We ran DFT-r2SCAN on the (101) surface of AgCuAl2Te4 (I-4) and found that its specific surface energy is 0.4 J/m2. We ran r2SCAN+rVV10 on CsCl-type PrCd(110) deposited on cubic Ca(110) and found that its work of separation is 1.44 J/m2, its shortest interfacial contact distance is 3.22 Å and its work function difference (PrCd minus Ca) is 0.448 eV. We ran r2SCAN+rVV10 with HSE06 band edges on tetragonal Ba$_{4}$As$_{2}$O(110) on monoclinic Ba$_{2}$Bi$_{2}$O$_{5}$(10$\bar{1}$) and found that its valence band offset ΔE$_{v}$ (positive if lower in Ba$_{2}$Bi$_{2}$O$_{5}$) is 2.33 eV and its conduction band offset ΔE$_{c}$ (positive if lower in Ba$_{2}$Bi$_{2}$O$_{5}$) is 0.734 eV. When rhombohedral Sr$_{2}$NBr(10$\bar{1}$1) on monoclinic Cu$_{2}$SiS$_{3}$(010) is calculated with r2SCAN+rVV10 with HSE06 band edges, the valence band offset ΔE$_{v}$ (positive if lower in Cu$_{2}$SiS$_{3}$) is 0.754 eV and the conduction band offset ΔE$_{c}$ (positive if lower in Cu$_{2}$SiS$_{3}$) is 1.13 eV. We ran r2SCAN+rVV10 with HSE06 band edges on cubic Cu$_{3}$VS$_{4}$(100) on cubic Cu$_{3}$TaS$_{4}$(100) and found that its valence band offset ΔE$_{v}$ (positive if lower in Cu$_{3}$TaS$_{4}$) is 0.301 eV and its conduction band offset ΔE$_{c}$ (positive if lower in Cu$_{3}$TaS$_{4}$) is -0.544 eV. When the TaSi$_{2}$/AlAs(001) metal-semiconductor junction is calculated with r2SCAN with HSE06 band edges (remark: this method failed a lab check: a barrier's change between two contacts on one III–V crystal; this method failed a lab check: a barrier's change between two nitrides or other such compounds on Si or Ge), the n-type barrier height is 0.839 eV and the p-type barrier height is 1.15 eV. When defect chalcopyrite ZnIn$_{2}$Te$_{4}$(100) deposited on h-YInO$_{3}$(10$\bar{1}$0) is calculated with r2SCAN+rVV10, the work of separation is 0.375 J/m2, the shortest interfacial contact distance is 2.79 Å and the interface dipole barrier is 0.373 eV. When F-43m ZnTe(110) on Fm-3m YN(100) is calculated with r2SCAN+rVV10 with HSE06 band edges, the valence band offset ΔE$_{v}$ (positive if lower in YN) is 0.0733 eV and the conduction band offset ΔE$_{c}$ (positive if lower in YN) is 1.04 eV. When C2/m SrBi2O4(100) on I-42d AgInS2(101) is calculated with r2SCAN+rVV10 with HSE06 band edges, the valence band offset ΔE$_{v}$ (positive if lower in AgInS$_{2}$) is -1.58 eV and the conduction band offset ΔE$_{c}$ (positive if lower in AgInS$_{2}$) is 0.502 eV. When orthorhombic TiSi(110) deposited on cubic Nb$_{3}$Pt(100), lattice match 3 is calculated with r2SCAN+rVV10, the work of separation is 3.79 J/m2, the shortest interfacial contact distance is 2.37 Å and the work function difference (TiSi minus Nb$_{3}$Pt) is 0.326 eV. We ran r2SCAN+rVV10 on Pm-3m TlCl(110) on I-42d CuGaS2(110) and found that its work of separation is 0.552 J/m2, its shortest interfacial contact distance is 2.34 Å and its interface dipole barrier is -1.19 eV. We ran r2SCAN+rVV10 with HSE06 band edges on orthorhombic La$_{3}$TaO$_{7}$(110) on orthorhombic Ba$_{2}$ZnAs$_{2}$(110) and found that its valence band offset ΔE$_{v}$ (positive if lower in Ba$_{2}$ZnAs$_{2}$) is -3.26 eV and its conduction band offset ΔE$_{c}$ (positive if lower in Ba$_{2}$ZnAs$_{2}$) is 0.553 eV. When AlAs0.1875P0.8125/Al0.1875Ga0.8125P on GaP(001) is calculated with HSE06 + spin-orbit coupling, the conduction band offset ΔE$_{c}$ (positive if lower in AlAs$_{0.1875}$P$_{0.8125}$) is 0.516 eV, the valence band offset ΔE$_{v}$ (positive if lower in Al$_{0.1875}$Ga$_{0.8125}$P) is -0.313 eV, the theoretical bandgap of AlAs$_{0.1875}$P$_{0.8125}$ is 2.03 eV and the theoretical bandgap of Al$_{0.1875}$Ga$_{0.8125}$P is 2.23 eV. We ran a dielectric-dependent hybrid + spin-orbit coupling on the BaTiO$_{3}$/Ag$_{0.5}$K$_{0.5}$TaO$_{3}$ heterojunction, pseudomorphic on BaTiO$_{3}$(001) and found that its valence band offset ΔE$_{v}$ (positive if lower in Ag0.5K0.5TaO3) is 0.0707 eV, its theoretical bandgap of BaTiO$_{3}$ is 3.19 eV and its theoretical bandgap of Ag0.5K0.5TaO3 is 3.58 eV. When Pd(111) on a rhombohedral oxyfluoride-type YOF(0001) substrate is calculated with r2SCAN+rVV10 with HSE06 band edges, the n-type barrier height is 3.79 eV. When SnSe(100) [Pnma] on tetragonal SnO$_{2}$(100), lattice match 2 is calculated with r2SCAN+rVV10 with HSE06 band edges, the valence band offset ΔE$_{v}$ (positive if lower in SnO$_{2}$) is 3.38 eV and the conduction band offset ΔE$_{c}$ (positive if lower in SnO$_{2}$) is 1.51 eV. When zincblende zinc selenide is calculated with DFT-HSE06, the theoretical min. direct gap is 2.42 eV and the theoretical band-gap energy (incl. SOC) is 2.28 eV. Experimentally, it has a band gap of 2.6 eV (300 K) and a band gap of 2.67 eV (300 K, direct). We ran HSE06 with r2SCAN's spin-orbit shift on HfNI/HfNCl bilayer and found that its theoretical bandgap of HfNCl is 3.37 eV and its theoretical bandgap of HfNI is 1.37 eV. We ran r2SCAN+rVV10, for its lowest face on orthorhombic dimolybdenum carbide and found that its surface energy is 3.09 J/m2 and its WF is 4.00 eV. Measurements on Mo2C (phase not stated) find a work function of 4.74 eV. When rock-salt KH(100) deposited on cubic Ge(100) is calculated with r2SCAN+rVV10, the shortest interfacial contact distance is 1.74 Å and the interface dipole barrier is -4.28 eV. We ran r2SCAN+rVV10 with HSE06 band edges on a face-centered cubic Ag(100)/tetragonal Rb$_{2}$CaH$_{4}$(001) Schottky contact (remark: this method failed a lab check: a barrier's change between two metals on one substrate) and found that its n-type barrier height is 1.12 eV and its p-type barrier height is 3.31 eV. When Pnma Ni2Ge(101) on I-42d AgInSe2(110) is calculated with r2SCAN+rVV10 (remark: this method failed a lab check: work of separation), the work of separation is 1.38 J/m2. When SiC(110) [F$\bar{4}$3m] deposited on rhombohedral RbHoO$_{2}$(10$\bar{1}$4) is calculated with r2SCAN+rVV10, the work of separation is 1.21 J/m2, the shortest interfacial contact distance is 1.65 Å and the interface dipole barrier is 3.75 eV. When Zr2Zn2Al (Cmmm) is calculated with DFT-r2SCAN, the G is 70 GPa and the Young's modulus (Y) is 175 GPa. We ran HSE06 + spin-orbit coupling on the Sn$_{0.09375}$Ge$_{0.90625}$/Ge$_{0.625}$Si$_{0.375}$ heterojunction, pseudomorphic on Ge(001) and found that its conduction band offset ΔE$_{c}$ (positive if lower in Sn0.09375Ge0.90625) is -0.160 eV, its valence band offset ΔE$_{v}$ (positive if lower in Ge0.625Si0.375) is 0.420 eV, its theoretical bandgap of Sn0.09375Ge0.90625 is 0.459 eV and its theoretical bandgap of Ge0.625Si0.375 is 0.719 eV. When hexagonal Ti$_{2}$GaC(0001) deposited on hexagonal BeO(0001)A is calculated with r2SCAN+rVV10, the shortest interfacial contact distance is 2.04 Å and the interface dipole barrier is 0.135 eV. When the Cd$_{0.5}$Zn$_{0.5}$Se/CdS heterojunction, pseudomorphic on Zn$_{0.75}$Cd$_{0.25}$Se(001) is calculated with HSE06 + spin-orbit coupling, the conduction band offset ΔE$_{c}$ (positive if lower in Cd0.5Zn0.5Se) is -0.261 eV, the valence band offset ΔE$_{v}$ (positive if lower in CdS) is 0.613 eV, the theoretical bandgap of Cd0.5Zn0.5Se is 1.73 eV and the theoretical bandgap of CdS is 2.08 eV. We ran r2SCAN+rVV10 on BeSb$_{2}$Si (I$\bar{4}$2d) and found that its crystallographic density D$_{x}$ is 4.79 g/cc, its formation energy with respect to competing phases is 39 meV per atom and its cohesive energy E$_{c}$ is 3.53 eV per atom. When hexagonal AlN(10$\bar{1}$0) on tetragonal Ca$_{3}$BN$_{3}$(110), lattice match 2 is calculated with r2SCAN+rVV10 with HSE06 band edges, the valence band offset ΔE$_{v}$ (positive if lower in Ca$_{3}$BN$_{3}$) is -2.27 eV and the conduction band offset ΔE$_{c}$ (positive if lower in Ca$_{3}$BN$_{3}$) is 2.09 eV. We ran r2SCAN+rVV10 on α-Al(100) deposited on rhombohedral Ca$_{2}$AsI(10$\bar{1}$4) (remark: this method failed a lab check: work of separation) and found that its work of separation is 0.711 J/m2. We ran DFT-r2SCAN on SiO$_{2}$/HfO$_{2}$ (amorphous, oxide dipole layer with C/Cs = 75/25) (remark: a learned potential made the glass) and found that its ΔV$_{T}$ is -1.51 V, its change in thickness on adding the layer is 3.78 Å and its energy per cation relative to the crystalline oxide is -0.800 eV. When monoclinic SrNb$_{2}$O$_{6}$(101) deposited on hexagonal MoSe$_{2}$(0001) is calculated with r2SCAN+rVV10, the work of separation is 0.291 J/m2, the shortest interfacial contact distance is 2.89 Å and the interface dipole barrier is 0.340 eV.